Computed values

Within MVS, a (100)-oriented surface of Ga1 Pd2 Y1 (space group Pnma, no. 62) (10.9 Å film) is found to have an electronic density of states near the Fermi level (within about 0.2 eV) of 0.604 states/eV per atom.
Gd2 In1 Pd6 (space group P-3m1, no. 164) was studied in MACE-MPA-0 (machine-learned potential), where its incompressibility equals 95 GPa.
The (11-20) surface of Cd3Zn2S2Te3 (space group R3m) (4.3 Å film) was studied in r²SCAN, where its IP equals 5.9 eV.
Within HSE06, Cd2 Mg1 Se3 (space group P1, no. 1) is found to have a calculated widest gap in the density of states around EF of 2.025 eV and a calculated HOMO-LUMO gap of 2.025 eV.
Within HSE06, the (110) surface of NbCo2Al3 (space group P4/mmm) (4.0 Å film) is found to have an electron work function of 4.4 eV.
Within r²SCAN+D3(BJ)+SOC, Hf6C3N2O (space group P-1) is found to have an electronic density of states near the Fermi level (within about 0.4 eV) of 0.222 states/eV per atom.
Within SG4, a (100)-oriented surface of Br2 Cl4 Pd1 Tl2 (space group I4/mmm, no. 139) (10.4 Å film) is found to have an IP of 6.7 eV.
Within rVV10, Co on the Bi site in rhombohedral bismuth selenide (space group R-3m, no. 166) (1 in 14) is found to have a calculated widest gap in the density of states around EF of 0.278 eV and a calculated HOMO-LUMO gap of 0.278 eV. Experiment gives undoped Bi2Se3 (tetradymite, R-3m) a band gap of 0.27 eV (298 K).
Within HSE06@PBE, Bi2Sb2S2TeSe3 (space group Cm) is found to have a calculated electronic band gap of 0.8 eV.
Ir on the Pt site in Ni1 Pt1 Rh2 (space group P4/mmm, no. 123) (1 in 8) was studied in PBEsol, where its substitution energy E_sub equals 0.2 eV.
I on the Br site in cesium hexafluorobromate (space group R-3m, no. 166) (1 in 4) was studied in PBEsol, where its substitution energy E_sub equals -3.3 eV.
A (100)-oriented surface of In1 Pd2 Sn1 Sr1 (space group P4/nmm, no. 129) (9.3 Å film) was studied in TASK, where its electronic density of states near the Fermi level (within about 0.2 eV) equals 0.507 states/eV per atom.
ordered SbSe0.5S1.5 (space group Cm, no. 8) was studied in PET-OMat-S+D3(BJ) (machine-learned potential), where its Hill-averaged shear modulus GH equals 19.72 GPa, its VRH-averaged elastic modulus E equals 49.71 GPa, its highest Gamma-point phonon wavenumber of the calculated cell equals 363.5 cm⁻¹, its alloy formation enthalpy from the C2/m parent compounds SbSe2 and SbS2 equals 2.705 meV per atom and its Voigt-Reuss-Hill Poisson ratio ν_VRH equals 0.261.
Si on the O site (2-fold site) in palmierite-type Ba3Nb2O8 (space group R-3m, no. 166) (1 in 32) was studied in r²SCAN+D3(BJ)-ATM, where its net spin magnetic moment per cell equals 2 Bohr magnetons and its largest local spin magnetic moment μ_spin equals 0.654 Bohr magnetons.
Within PBEsol, Br2 Cs2 I4 Th1 (space group I4/mmm, no. 139) is found to have an atomic volume of 44 A^3/atom.
The (111) surface of MnSb2 (space group Pa-3) (11.2 Å film) was studied in PBEsol+DMFT, where its max. long-lived d moment (PM state) equals 3.357 Bohr magnetons and its maximum instantaneous local moment of a d shell equals 3.523 Bohr magnetons.
O on the F site in Cs1 F3 In1 (space group R-3, no. 148) (1 in 18) was studied in PBEsol, where its lattice parameter along the a axis equals 6.449 Å, its length of lattice vector c equals 16.24 Å, its mean shortest interatomic distance from the doping site equals 2.033 Å and its relative change in volume per atom equals -4.583 %.
Cl on the Se site in Hf1 S3 Se1 Sn1 (space group P-1, no. 2) (1 in 4) was studied in vdW-DF2 (remark: doubtful: it includes the strain energy of another functional's geometry), where its substitution energy E_sub equals -0.6 eV.
Within PBEsol+DMFT, a (10-10)-oriented surface of Al2 Cu3 Ti1 (space group P63/mmc, no. 194) (3.5 Å film) is found to have a calculated electronic band gap of 0.0 eV.
Within PET-OMat-S (machine-learned potential), Ge2 Mn2 Zr1 (space group I4/mmm, no. 139) is found to have a formation energy from the elements of -0.4 eV/atom.
A (010)-oriented surface of B2 Fe1 Ni1 (space group P21/m, no. 11) (7.5 Å film) was studied in MACE-MPA-0 (machine-learned potential), where its specific surface energy equals 2.6 J m-2.
Within r²SCAN, Ag1 Mg1 Sn1 (space group F-43m, no. 216) is found to have an electronic density of states near the Fermi level (within about 0.2 eV) of 0.346 states/eV per atom and an average Fermi velocity of 10.21 10⁵ m/s.
A neutral Ag-on-Cu antisite in Ag1 Cu2 Ni3 Sn2 (space group P-4m2, no. 115) (32-atom cell, from the pure elements) was studied in HSE06 (remark: doubtful: it includes the strain energy of another functional's geometry), where its formation energy E_f equals 0.5 eV.
Within r²SCAN, Sr2CuCrO3S (space group P4/nmm) is found to have a lattice parameter along the a axis of 3.898 Å and a length of lattice vector c of 15.42 Å.